* Cu2CdSnO4 in P-3m1, at 5 GPa: DFT (r2SCAN) density of states at the Fermi energy 0.287 states/eV per atom, largest on-site spin moment 0.179 μB
* CuZnO₂ in P3m1: DFT-PBE density of states at the Fermi energy 0.703 states/eV per atom, spin polarisation near the Fermi level -39.12 %, largest on-site spin moment 0.431 μB
* VN in P4/nmm, at 4 GPa: vdW-DF-cx density of states at the Fermi energy 0.751 states/eV per atom, average vF 4.602 10⁵ m/s
* hexagonal Ag2O in P-3m1, -1% uniaxial strain along [11-20]: PBE+D4 density of states at the Fermi energy 0.681 states/eV per atom, average vF 3.640 10⁵ m/s, elastic strain energy 0.248 meV per atom, uniaxial stress (tension positive) -0.525 GPa
* FeMoPAs in P3m1: DFT-PBE density of states at the Fermi energy 0.654 states/eV per atom, average vF 2.822 10⁵ m/s
* rock-salt HgTe in Fm3̄m: DFT-PBE density of states at the Fermi energy 0.638 states/eV per atom, average vF 7.536 10⁵ m/s
* TiCoCu₂ in P4mm, at 6 GPa: DFT (r2SCAN) density of states at the Fermi energy 0.431 states/eV per atom
* MgP2ZrS6, sheet: DFT-PBE density of states at the Fermi energy 0.501 states/eV per atom
* SiIn in Fm3̄m: DFT (r2SCAN) density of states at the Fermi energy 0.472 states/eV per atom, average vF 12.79 10⁵ m/s
* TiNi in P4/nmm: DFT-PBEsol density of states at the Fermi energy 1.152 states/eV per atom, average vF 2.062 10⁵ m/s
* Hg₃S₂Se in P3̄m1: DFT-PBEsol (remark: doubtful) density of states at the Fermi energy 0.450 states/eV per atom
* Pd₂AuAg in C2/m: vdW-DF-cx density of states at the Fermi energy 0.534 states/eV per atom, average vF 5.523 10⁵ m/s, isotropic shear modulus μ (Hill approximation) 51.76 GPa, Young's modulus E in the Hill approximation 140.5 GPa, Poisson's ratio νH in the Hill approximation 0.357, polycrystalline longitudinal sound velocity 4.138 km/s